First-principles data

Task: estimate the ωB97X-D3(BJ) result for gaseous Mo(OAc)2⁻ (sextet, anion of: bis(acetato)molybdenum) (remark: a ground state's spin is unsure).
Answer: Hirshfeld charge on Mo 0.18 e, Hirshfeld charge on each acetato ligand -0.59 e, Hirshfeld atomic spin population of molybdenum 4.66 and Hirshfeld spin population on each acetato ligand 0.17

Q: What does ωB97X-D3(BJ) give for gaseous Mo(cod)⁻ (doublet, anion of: (1,5-cyclooctadiene)molybdenum) (remark: a ground state's spin is unsure)?
A: The Hirshfeld charge on Mo is -0.03 e, the Hirshfeld charge on the 1,5-cyclooctadiene ligand is -0.97 e, the Hirshfeld atomic spin population of molybdenum is 0.96 and the Hirshfeld spin population on the 1,5-cyclooctadiene ligand is 0.04.

Task: estimate the ωB97X-D3(BJ) result for gaseous MoOCl(OtBu)⁺ (doublet, cation of: (tert-butoxo)chlorooxomolybdenum).
Answer: Hirshfeld charge on Mo 1.03 e, partial charge (Hirshfeld) of the lone O on central Mo -0.21 e, Hirshfeld charge on Cl -0.03 e, OtBu Hirshfeld charge 0.22 e, Hirshfeld atomic spin population of molybdenum 0.92 and Hirshfeld N_α − N_β for the terminal O on the central Mo 0.01

Task: estimate the ωB97X-D3(BJ) result for gaseous MoCl5(AsH3)⁻ (triplet, anion of: (arsine)pentachloromolybdenum).
Answer: Hirshfeld charge on Mo 0.45 e, least positive chlorine partial atomic charge (Hirshfeld) -0.38 e, maximum Cl partial atomic charge (Hirshfeld) -0.27 e, Hirshfeld charge on the arsine ligand 0.12 e, Hirshfeld atomic spin population of molybdenum 1.62 and lowest Hirshfeld atomic spin density among the Cl atoms 0.04

Task: estimate the ωB97X-D3(BJ) result for gaseous MoSF2⁻ (quartet, anion of: difluorosulfidomolybdenum).
Answer: Hirshfeld charge on Mo 0.38 e, Hirshfeld charge on S -0.63 e, Hirshfeld atomic charge of each F -0.37 e, Hirshfeld atomic spin population of molybdenum 2.69, Hirshfeld atomic spin population of sulfur 0.16 and Hirshfeld ρ_s per F atom 0.08

Q: What does ωB97X-D3(BJ) give for gaseous Mo(PhEt)⁻ (doublet, anion of: (ethylbenzene)molybdenum)?
A: The Hirshfeld charge on Mo is -0.17 e, the Hirshfeld charge on the ethylbenzene ligand is -0.83 e, the Hirshfeld atomic spin population of molybdenum is 0.89 and the Hirshfeld spin population on the ethylbenzene ligand is 0.11.

Q: What does ωB97X-D3(BJ) give for gaseous MoCp(CO)⁻ (quintet, anion of: carbonyl(cyclopentadienyl)molybdenum) (remark: a ground state's spin is unsure)?
A: The Hirshfeld charge on Mo is 0.02 e, the total Hirshfeld charge of the cyclopentadienyl group is -0.50 e, the Hirshfeld charge of the carbonyl ligand is -0.51 e, the Hirshfeld atomic spin population of molybdenum is 3.16, the Hirshfeld spin population ρ_s(Cp) is 0.36 and the carbonyl ligand Hirshfeld spin population is 0.48.

Task: estimate the ωB97X-D3(BJ) result for gaseous MoCl4(PMe3)2⁺ (doublet, cation of: tetrachlorobis(trimethylphosphine)molybdenum).
Answer: Hirshfeld charge on Mo 0.53 e, least positive chlorine partial atomic charge (Hirshfeld) -0.14 e, maximum Cl partial atomic charge (Hirshfeld) -0.09 e, Hirshfeld charge on each trimethylphosphine ligand 0.47 e, Hirshfeld atomic spin population of molybdenum 0.83 and lowest Hirshfeld atomic spin density among the Cl atoms 0.04

Q: What does ωB97X-D3(BJ) give for gaseous Mo(PF3)2 (name: bis(trifluorophosphine)molybdenum) (remark: a ground state's spin is unsure)?
A: The Hirshfeld charge on Mo is 0.28 e, the Hirshfeld charge on each trifluorophosphine ligand is -0.15 e, the Hirshfeld atomic spin population of molybdenum is 1.82 and the Hirshfeld spin population on each trifluorophosphine ligand is 0.10.

Q: What does ωB97X-D3(BJ) give for gaseous MoH(CO)2⁻ (triplet, anion of: dicarbonylhydridomolybdenum) (remark: a ground state's spin is unsure)?
A: The Hirshfeld charge on Mo is 0.08 e, the Hirshfeld charge on H is -0.31 e, the stockholder (Hirshfeld) charge on each carbon monoxide ligand is -0.39 e, the Hirshfeld atomic spin population of molybdenum is 1.83, the Hirshfeld atomic spin population of hydrogen is 0.01 and the Hirshfeld spin density on each carbonyl ligand is 0.08.

Task: estimate the ωB97X-D3(BJ) result for gaseous Mo(NtBu)Me⁻ (triplet, anion of: (tert-butylimido)(methyl)molybdenum).
Answer: Hirshfeld charge on Mo -0.04 e, total Hirshfeld charge of the NC(CH₃)₃ imido fragment -0.53 e, methyl ligand Hirshfeld charge q(Me) -0.42 e, Hirshfeld atomic spin population of molybdenum 2.06, Hirshfeld spin population summed over the atoms of the tert-butylimido (NtBu) ligand -0.08 and Hirshfeld spin population of the methyl group 0.02

Task: estimate the ωB97X-D3(BJ) result for gaseous MoH2Cl3⁺ (triplet, rearranged, cation of: trichlorodihydridomolybdenum).
Answer: Hirshfeld charge on Mo 0.78 e, Hirshfeld atomic charge of each H 0.10 e, Hirshfeld atomic charge of each Cl 0.01 e, Hirshfeld atomic spin population of molybdenum 1.47, Hirshfeld ρ_s per H atom 0.03 and Hirshfeld ρ_s per Cl atom 0.15

Task: estimate the ωB97X-D3(BJ) result for gaseous MoMeF5 (name: pentafluoro(methyl)molybdenum).
Answer: Hirshfeld charge on Mo 1.07 e, methyl ligand Hirshfeld charge q(Me) -0.02 e, least positive fluorine partial atomic charge (Hirshfeld) -0.22 e and maximum F partial atomic charge (Hirshfeld) -0.20 e

Task: estimate the ωB97X-D3(BJ) result for gaseous Mo(vinyl)F5 (name: pentafluoro(vinyl)molybdenum).
Answer: Hirshfeld charge on Mo 1.07 e, vinyl ligand charge (Hirshfeld) -0.05 e, least positive fluorine partial atomic charge (Hirshfeld) -0.21 e and maximum F partial atomic charge (Hirshfeld) -0.18 e

Q: What does ωB97X-D3(BJ) give for gaseous MoCl4I⁺ (singlet, cation of: tetrachloroiodomolybdenum) (remark: a ground state's spin is unsure)?
A: The Hirshfeld charge on Mo is 0.70 e, the Hirshfeld atomic charge of each Cl is 0.00 e and the Hirshfeld charge on I is 0.31 e.

Q: What does ωB97X-D3(BJ) give for gaseous MoCp2(NH2)2⁻ (doublet, anion of: diamidobis(cyclopentadienyl)molybdenum) (remark: a ground state's spin is unsure)?
A: The Hirshfeld charge on Mo is 0.54 e, the least positive Hirshfeld charge on one cyclopentadienyl ligand is -0.49 e, the most positive Hirshfeld charge on one cyclopentadienyl ligand is -0.40 e, the net Hirshfeld charge per NH₂ group is -0.32 e, the Hirshfeld atomic spin population of molybdenum is 0.72 and the lowest Hirshfeld spin population on one cyclopentadienyl ligand is 0.06.

Q: What does ωB97X-D3(BJ) give for gaseous Mo(O)Me (name: methyloxomolybdenum)?
A: The Hirshfeld charge on Mo is 0.57 e, the Hirshfeld charge on O is -0.37 e, the methyl ligand Hirshfeld charge q(Me) is -0.21 e, the Hirshfeld atomic spin population of molybdenum is 2.90, the Hirshfeld atomic spin population of oxygen is 0.02 and the Hirshfeld spin population of the methyl group is 0.07.

Q: What does ωB97X-D3(BJ) give for gaseous MoO(Me-amd)2⁺ (doublet, cation of: bis(N,N'-dimethylacetamidinato)oxomolybdenum)?
A: The Hirshfeld charge on Mo is 0.91 e, the Hirshfeld charge on O is -0.28 e, the Hirshfeld charge on each N,N'-dimethylacetamidinato ligand is 0.18 e, the Hirshfeld atomic spin population of molybdenum is 0.92, the Hirshfeld atomic spin population of oxygen is -0.04 and the Hirshfeld spin population on each N,N'-dimethylacetamidinato ligand is 0.06.

Q: What does ωB97X-D3(BJ) give for gaseous MoO(NH2)⁺ (triplet, cation of: amidooxomolybdenum)?
A: The Hirshfeld charge on Mo is 1.17 e, the Hirshfeld charge on O is -0.21 e, the sum of Hirshfeld atomic charges in the amido ligand is 0.04 e, the Hirshfeld atomic spin population of molybdenum is 1.90, the Hirshfeld atomic spin population of oxygen is -0.02 and the Hirshfeld spin density on the amido ligand is 0.12.

Q: What does ωB97X-D3(BJ) give for gaseous MoMe5⁻ (triplet, anion of: pentamethylmolybdenum)?
A: The Hirshfeld charge on Mo is 0.58 e, the Hirshfeld charge q of the least positively charged methyl ligand is -0.41 e, the most positive methyl ligand charge (Hirshfeld) is -0.25 e, the Hirshfeld atomic spin population of molybdenum is 1.77, the lowest net spin N_α − N_β on one Me ligand (Hirshfeld partitioning) is 0.03 and the highest Hirshfeld spin density on any one methyl ligand is 0.07.

Q: What does ωB97X-D3(BJ) give for gaseous MoCp(CO)(NO) (name: carbonyl(cyclopentadienyl)(nitrosyl)molybdenum)?
A: The Hirshfeld charge on Mo is 0.43 e, the total Hirshfeld charge of the cyclopentadienyl group is -0.04 e, the Hirshfeld charge of the carbonyl ligand is -0.14 e and the Hirshfeld charge on the nitrosyl ligand is -0.26 e.

Q: What does ωB97X-D3(BJ) give for gaseous MoF⁺ (quintet, cation of: molybdenum monofluoride)?
A: The Hirshfeld charge on Mo is 1.22 e, the Hirshfeld charge on F is -0.22 e, the Hirshfeld atomic spin population of molybdenum is 3.84 and the Hirshfeld atomic spin population of fluorine is 0.16.

Task: estimate the ωB97X-D3(BJ) result for gaseous MoOF3 (name: trifluorooxomolybdenum).
Answer: Hirshfeld charge on Mo 1.05 e, Hirshfeld charge on O -0.30 e, least positive fluorine partial atomic charge (Hirshfeld) -0.25 e, maximum F partial atomic charge (Hirshfeld) -0.24 e, Hirshfeld atomic spin population of molybdenum 0.81 and Hirshfeld atomic spin population of oxygen -0.01

Q: What does ωB97X-D3(BJ) give for gaseous Mo(NtBu)H (name: (tert-butylimido)hydridomolybdenum)?
A: The Hirshfeld charge on Mo is 0.42 e, the total Hirshfeld charge of the NC(CH₃)₃ imido fragment is -0.20 e, the partial charge (Hirshfeld) of the lone H on central Mo is -0.22 e, the Hirshfeld atomic spin population of molybdenum is 3.04, the Hirshfeld spin population summed over the atoms of the tert-butylimido (NtBu) ligand is -0.07 and the Hirshfeld N_α − N_β for the terminal H on the central Mo is 0.03.